{"compound": "amorphous HfO2 bearing 6.7 fluorine atoms per square nanometer", "system": "surface Hf atom (bonded to 3 O and 3 F, and to Cl of the adsorbate; 2.7 Å below the adsorbate-free surface's top heavy atom) beside intact adsorbed TaCl5, coverage 0.84 per nm²", "method": "HSE06 ΔSCF on r2SCAN+rVV10 geometries", "remark": "its lab check passed, but had no case like this; one small patch, and a learned potential made the glass; the surface is metastable, as it has a lower form; less sure for a transition metal in a compound", "core-level Hf 4f7/2 binding-energy shift (relative to the substrate's own line) [eV]": 0.77}